Calculations on V₂Fe [P3̄m1] with DFT (LDA) yield a volume of 11.4 Å³ per atom.
With DFT-r2SCAN, we obtain for Be₃CdZn₂Se₆ [P3m1] a volume of 20.8 Å³ per atom.